At the PBE+D3(BJ) level, ZnAl2SnO6 (P-3m1) (+2% biaxial strain in the (0001) plane, other dimensions held) (remark: without LO-TO splitting) shows a highest optical phonon frequency at Γ of 834 cm⁻¹.

According to CHGNet 0.3.0 (machine-learned potential), WTaO5 (#38) has a shear modulus (VRH average) of 48.80 GPa, an E_Hill of 133.4 GPa, a Voigt-Reuss-Hill Poisson ratio ν_VRH of 0.366, a longitudinal wave velocity of the polycrystalline aggregate of 5.577 km/s, a speed of sound (shear waves, polycrystal) of 2.560 km/s and a θD^el of 354.9 K.

At the GGA-PBE level, AlIn3O6 (#146) (under biaxial strain of +2.4% in the (10-10) plane, other dimensions fixed) shows an average nearest-neighbor distance of 2.045 angstrom, a shortest center-to-vertex distance in the O coordination polyhedron of 1.949 angstrom and a largest O–ligand distance in the first coordination shell of 2.388 angstrom.

At the MS2 level, an ultrathin sheet of PtSSe (+0.8% equibiaxial in-plane strain) (remark: doubtful) shows a CBM depth below vacuum of 4.08 eV.